At the r²SCAN level, neutral Sr_i in ZnCu4Sr2Si3 in P-4m2, #115 (30-atom simulation cell) shows a largest shift of a host atom of 1.155 Å.

According to r²SCAN, ordered AlP0.6As0.4 in C2, #5 has a hole mass (harmonic mean over directions) of 0.329 m_e.

At the HSE06+D3(BJ) level, neutral H_i in AuSb2F12 in P-1, #2 (30-atom simulation cell, with respect to the elemental phases) (remark: doubtful: it includes the strain energy of another functional's geometry) shows a defect formation energy of -1.9 eV.

According to GGA-PBEsol, a (100) slab of IrMnBaAs2 in I-4m2, #119 (film thickness 7.9 Å) (remark: not the ground state; doubtful) has a spin polarisation near the Fermi level of 5.70 %.